Simulation summary

r2SCAN+rVV10 predicts that C5H5ClNO4Re [P2_1/c, #14] has a C 2p orbital occupancy per atom of 2.7, a carbon 2p band centre (filled states only, valence band top at zero) of -4.56 eV, an O 2p orbital occupancy per atom of 4.7, an oxygen 2p band centre (filled states only, valence band top at zero) of -1.96 eV, a Cl 3p orbital occupancy per atom of 5.0 and a chlorine 3p band centre (filled states only, valence band top at zero) of -2.61 eV. r2SCAN+rVV10 gives K3BiAs6Se12 [P-3] an elastic stiffness C15 of 0.8 GPa. r2SCAN meta-GGA gives Fr2LiTlF6 [Fm-3m] a Vzz(Fr) of 0.00 ×10²¹ V/m², a Vzz(Li) of 0.00 ×10²¹ V/m², a Vzz(Tl) of 0.00 ×10²¹ V/m², a Vzz(F) of 11.2 ×10²¹ V/m² and an asymmetry parameter η of the F EFG tensor of 0.00. r2SCAN+U predicts that Sr2Cu5F14 [C2/c, #15] has an average volume per atom of 12.3 Å³ per atom. r2SCAN+rVV10 predicts that Ta2VS6 [Cm] has an in-plane electron effective mass of 3.4 m_0, an electron DOS effective mass of 10 m_0, an effective density of states in the conduction band at 300 K of 8.1e+20 cm^-3, an E(next same-spin CB) − E(lowest CB) of 0.00 eV, a valence-band hole effective mass of 6.0 m_0 and an in-plane hole effective mass of 4.3 m_0. r2SCAN+U+rVV10 gives MnAl2I8 [C2/m, #12] an energy separation to the next valence band of the same spin of 0.01 eV. r2SCAN meta-GGA predicts that K2YbBe2F8 [R-3m, #166] has an effective mass of electrons in the (001) plane of 0.52 m_0 and an electron effective mass along the c axis of 0.65 m_0. HSE06 hybrid DFT gives CaTiO(PO4) [C2/c, #15] a largest sphere-integrated Ti moment magnitude of 0.67 μB.